Computed values

Within r2SCAN+rVV10, the band of the W-F stretch of F bonded to Mo and W (2 modes per cell) at the reacting site before the step WF5* → WF4* + F* (earlier: WF6 dissociates at its bond to F) on bare Mo(110) surface (1.1 nm² cell) (remark: such values missed their lab check in r2SCAN+rVV10) is found to have a harmonic wavenumber (intensity-weighted mean) of 508 cm-1.
Within r2SCAN+rVV10, the band of the O-H stretch of OH bonded to Hf (one mode per cell) at the reacting site before the step O-H* + TaCl5 → O-TaCl4* + HCl on hydroxylated monoclinic HfO2(-111), with 2.3 terminal OH and 2.3 bridging OH per nm² (1.3 nm² cell) (remark: such values missed their lab check in r2SCAN+rVV10) is found to have a harmonic wavenumber of 3809 cm-1, an anharmonic wavenumber (Morse estimate) of 3623 cm-1 and a harmonic wavenumber with D in place of H of 2772 cm-1.
Within r2SCAN+rVV10, the band of the C-H stretch of CH bonded to two C and Ru (5 modes per cell) at the reacting site before the step O-Ru(C5H5)* + H2O + H2O → O-Ru(OH)* + CpH + H2O (earlier: RuCp2 binds at O-H and loses Cp as CpH) on α-cristobalite SiO2(101) with 4.9 single silanols per nm² (1.6 nm² cell) (remark: such values missed their lab check in r2SCAN+rVV10) is found to have a harmonic wavenumber (intensity-weighted mean) of 3210 cm-1, an anharmonic wavenumber (Morse estimate) of 3084 cm-1 and a harmonic wavenumber with D in place of H of 2379 cm-1.
The band of the antisymmetric Al-O stretch of O bonded to three Al and Mo (mixed with the Al-F stretch of F bonded to Al and Mo; the lower in wavenumber of 2 such; one mode per cell) at the reacting site after the step MoF6 → MoF5* + F* on bare (0001) surface of α-Al₂O₃ (1.4 nm² cell) was studied in rev-vdW-DF2 (remark: such values missed their lab check in r2SCAN+rVV10; the product may have lower forms; less sure, as it couples to atoms that were held), where its harmonic wavenumber equals 715 cm-1.
Within r²SCAN, a silicon atom occupying an indium lattice site next to the hydrogen interstitial (Si(In)–Hᵢ) in indium phosphide (charge 0, C3v symmetry, local vibrational mode: the 4th highest of 7, mostly of atoms other than the defect's H and Si) (remark: may lie within the host's longitudinal optical band) is found to have a harmonic wavenumber of 350 cm-1 and a harmonic wavenumber (³⁰Si in place of ²⁸Si at the defect's Si) of 350 cm-1.
A gain peak (mostly the antisymmetric N-H stretch of NH2 bonded to Hf) in the infrared difference spectrum (after less before, reacting groups only, field normal to the surface, 20 cm-1 line width) of the step N-H* + N-Hf(NH2)3* → (N)2Hf(NH2)2* + NH3 (earlier: HfCl4 binds at N-H and loses Cl as HCl, then NH3 replaces the grafted group's Cl with NH2, releasing HCl (three times)) on AlN(10-10) with NH₂ and H coadsorbed one per site on all first-layer Al and N atoms respectively (0.9 nm² cell) was studied in r2SCAN+rVV10 (remark: the product may have lower forms), where its harmonic wavenumber equals 3561 cm-1.
The band of the skeletal bend at N bonded to two C and Si (mixed with the motion of the slab's own bonds; one mode per cell) at the reacting site after the step HfCp(NMe2)3 → Hf(C5H5)(NMe2)2* + NMe2* on bare buckled-dimer Si(100)-p(2×2) surface (1.2 nm² cell) was studied in PBEsol (remark: the product may have lower forms), where its harmonic wavenumber equals 366 cm-1.
Within r2SCAN+rVV10, the band of the bend of OH bonded to Ga and In (mixed with the Ga-O stretch of OH bonded to Ga and In; the lower in wavenumber of 2 such; one mode per cell) at the reacting site after the step O-MoO2Cl* + H2O → O-MoO2(OH)* + HCl (earlier: MoO2Cl2 binds at O-H and loses Cl as HCl) on amorphous InGaZnO₄ with a surface OH density of 6.9 nm⁻² (1.2 nm² cell) (remark: such values missed their lab check in r2SCAN+rVV10; one small patch, and a learned potential made the glass; the product may have lower forms) is found to have a harmonic wavenumber of 580 cm-1 and a harmonic wavenumber with D in place of H of 421 cm-1.
Within PBEsol, the band of the wag of NH2 bonded to two Ru (one mode per cell) at the reacting site before the step NH2* → NH* + H* (earlier: NH2 is adsorbed alone) on bare Ru(0001) (1.0 nm² cell) (remark: such values missed their lab check in r2SCAN+rVV10) is found to have a harmonic wavenumber of 692 cm-1.
A germanium atom occupying a gallium lattice site next to the fluorine interstitial (Ge(Ga)–Fᵢ) in gallium nitride (charge 0, Cs symmetry, local vibrational mode: the 2nd highest of 8 found about its light atoms) was studied in r²SCAN (remark: further local modes may be missing), where its harmonic wavenumber equals 800 cm-1.
C on O's site next to Ga on Zr's site in monoclinic ZrO2 in P21/c (charge +3, at a 3-fold site of O, C1 symmetry, local vibrational mode: the 3rd highest of 3, mainly a stretch of Ga-C) was studied in HSE06 at r2SCAN's lattice (remark: its lab check passed, but had no case like this; may lie within the host's longitudinal optical band), where its harmonic wavenumber equals 838 cm-1.
Substitutional tin next to the hydrogen interstitial (Sn(C)–Hᵢ) in diamond (carbon) (charge +1, nearly C3v symmetry, local vibrational mode: the 2nd highest of 2, a bend or wag of H across its bond to C, 2-fold degenerate) was studied in PBEsol at r2SCAN's lattice, where its harmonic wavenumber equals 1486 cm-1.
A loss peak (mostly the N-H stretch of hydrogen-bonded NH bonded to two Si) in the infrared difference spectrum (after less before, reacting groups only, field normal to the surface, 20 cm-1 line width) of the step O-H* + HfCl4 → O-HfCl3* + HCl on (0001) face of beta-Si₃N₄ carrying 6.0 OH sites and 6.0 NH sites per nm² (1.5 nm² cell) was studied in r2SCAN+rVV10 (remark: such values missed their lab check in r2SCAN+rVV10; the product may have lower forms), where its harmonic wavenumber equals 3406 cm-1.